formula; system; functional; remark; result
adsorbate-free Cu(111); "Cl atom (bonded to 3 Cu of the surface; one of 2 alike) of reacted Cl2 (split into 2 × Cl (on Cu)), coverage 1.14 per nm²"; PBEsol ΔSCF on r²SCAN+rVV10 geometries; other products may be lower; core-level Cl 2p3/2 binding energy (from the Fermi level, calibrated to one measured line) 198.37 eV
the reaction cyclo[CH2CH2CH2CH2CH]* → cyclo[CH2CH2CH2CHCH]* + H* on Rh(111); -; rev-vdW-DF2; not checked against measurements; reaction energy (each species adsorbed separately) -0.49 eV